Calculated properties

formula & symmetry & case & functional & remark & surface energy γ [J m⁻²] & measured \\
\hline
rock-salt TiN & Fm-3m & (001) surface, 6.4 Å film & LDA (VWN) & doubtful: it includes the strain energy of another functional's geometry & 1.8 & - \\
BaAsBr(010) & Cc, monoclinic & t_film = 9.8 Å & PET-OMat-S (machine-learned potential) & doubtful: the cells may differ in a second way, such as a distortion that only some of them made, so their differences needn't come from the stated change & -0.2 & - \\
C54 TiSi2(100) & - & t_film = 6.0 Å & SCAN & doubtful: it includes the strain energy of another functional's geometry & 2.2 & - \\
CdO(110) & F-43m, cubic & t_film = 3.5 Å & MACE-MPA-0 (machine-learned potential) & - & 0.6 & CdO (Fm-3m): mean surface energy 0.5 J/m² (rough surface enthalpy from heat of dissolution of powder, heat of solution calorimetry) \\
Ga2AlIn3P3As3(10-10) & P31m, trigonal & t_film = 18.5 Å & PET-OMAD-S+D3(BJ) (machine-learned potential) & - & 0.7 & - \\
Sc2O3(0001) & R-3c, rhombohedral & t_film = 9.4 Å & DFT (PBEsol) & - & 1.3 & - \\
Cu2As(001) & P4/nmm, tetragonal & t_film = 17.8 Å & DFT-LDA & doubtful: it includes the strain energy of another functional's geometry & 1.0 & - \\
baddeleyite-type TiO2(010) & P2_1/c, monoclinic & t_film = 7.3 Å & RPBE & doubtful: it includes the strain energy of another functional's geometry & 1.4 & TiO2 (rutile, P42/mnm): mean surface energy 2.2 J/m² (anhydrous surface) \\
PtPdSi2 & Pmc21 & (010) surface, 18.0 Å film & PET-OMAD-S (machine-learned potential) & - & 2.1 & - \\
Mg5Ge(10-10) & R32, rhombohedral & t_film = 7.8 Å & DFT (PBE) & - & 0.6 & - \\
double perovskite ReSr2LiO6(100) & I4/m, tetragonal & t_film = 11.0 Å & DFT (PBE) & doubtful: it includes the strain energy of another functional's geometry & 1.1 & - \\
Sn2AuNi(10-10) & P-3m1, trigonal & t_film = 10.8 Å & RPBE & doubtful: it includes the strain energy of another functional's geometry & 0.6 & - \\